{"compound": "V2SiO4", "space_group": "Cmmm", "method": "r²SCAN", "maximum local moment m_max [μB]": 2.08, "magnetisation μ0M [T]": 0.00, "energy of the lowest non-ferromagnetic order relative to the ferromagnetic state [meV per magnetic atom]": -371}
{"compound": "Fm-3m TiN(100) on Pnnm CaCl2(100)", "method": "r2SCAN+rVV10 with HSE06 band edges", "remark": "this method failed a lab check: a barrier's change between two metals on one substrate", "n-type Schottky barrier [eV]": 0.974, "p-type Schottky barrier [eV]": 6.07}
{"compound": "Li₃Ga₃Te₂S₄", "space_group": "I4̄2d", "method": "r²SCAN", "volume [Å³ per atom]": 22.9}
{"compound": "Pm-3m SrTiO3(110) on R-3m SrCN2(01-12), fit 2", "method": "r2SCAN+rVV10", "W_sep [J/m^2]": 0.807, "minimum interfacial distance [Å]": 2.25, "interface dipole Δ [eV]": 1.16}
{"compound": "Fm-3m LiF(100) on Fm-3m KBr(100)", "method": "r2SCAN+rVV10 with HSE06 band edges", "barrier height for holes going from LiF to KBr [eV]": -2.75, "barrier height for electrons going from KBr to LiF [eV]": 3.58}
{"compound": "CaF₂(110)/Ca₃AsN(100) interface", "method": "r2SCAN+rVV10", "W_sep [J/m^2]": 1.35, "minimum interfacial distance [Å]": 2.20, "interface dipole Δ [eV]": 0.114}
{"compound": "Im-3m Na(100) on Pm-3m BaZrO3(100)", "method": "r2SCAN+rVV10 with HSE06 band edges", "remark": "this method failed a lab check: a barrier's change between two metals on one substrate", "n-type Schottky barrier [eV]": 0.153, "p-type Schottky barrier [eV]": 4.53}
{"compound": "KI(100) covered by Mg(0001)", "method": "r2SCAN+rVV10 with HSE06 band edges", "remark": "this method failed a lab check: a barrier's change between two metals on one substrate", "n-type Schottky barrier [eV]": 1.82, "p-type Schottky barrier [eV]": 2.89}
{"compound": "ZrH₂(101)/SnF₄(001) interface", "method": "r2SCAN+rVV10", "minimum interfacial distance [Å]": 2.09, "interface dipole Δ [eV]": -3.23}
{"compound": "LiCl(100)/InGaAs₂(001) [zincblende (100)] interface", "method": "r2SCAN+rVV10", "W_sep [J/m^2]": 0.259, "minimum interfacial distance [Å]": 2.98, "interface dipole Δ [eV]": -0.536}
{"compound": "Ni₃InSn (022̄1)", "space_group": "R3̄m", "system": "spin polarisation off", "method": "r²SCAN", "electron work function [eV]": 4.49}
{"compound": "Pnma TiSi(001) on P4/nmm BiOF(001)", "method": "r2SCAN+rVV10 with HSE06 band edges", "remark": "this method failed a lab check: a barrier's change between two metals on one substrate", "n-type Schottky barrier [eV]": 0.262, "p-type Schottky barrier [eV]": 3.94}